Calculated properties

Task: estimate the r²SCAN result for RhNi3Pt [Cm].
Answer: average bond length from Ni to its 12 closest atoms 2.593 angstrom and average bond length from Pt to its 12 closest atoms 2.607 angstrom

Q: What does r²SCAN give for Ti6Co2NiPd3 [Cmmm]?
A: The average bond length from Ni to its 12 closest atoms is 2.650 angstrom.

Q: What does r²SCAN give for Co10Ni3Pt3 [Imm2]?
A: The average bond length from Ni to its 12 closest atoms is 2.535 angstrom.

Q: What does GGA-PBEsol give for Fe3Co8Ni2 [C2/m]?
A: The average bond length from Ni to its 12 closest atoms is 2.466 angstrom.

Task: estimate the r²SCAN result for Ir4Rh6Ni3Pt [P1].
Answer: average bond length from Ni to its 12 closest atoms 2.655 angstrom

Q: What does r²SCAN give for FeCoNi5Pt [Immm]?
A: The average bond length from Ni to its 12 closest atoms is 2.535 angstrom.

Q: What does GGA-PBEsol give for Ru3Co3CuNi [Pmm2]?
A: The average bond length from Ni to its 12 closest atoms is 2.550 angstrom.

Task: estimate the GGA-PBEsol result for Mn6Fe3Co2Ni [Cm].
Answer: average bond length from Ni to its 12 closest atoms 2.434 angstrom and average bond length from Co to its 12 closest atoms 2.421 angstrom

Q: What does GGA-PBEsol give for Cr2Co2NiPt3 [Fmmm] (remark: doubtful)?
A: The average bond length from Ni to its 12 closest atoms is 2.616 angstrom.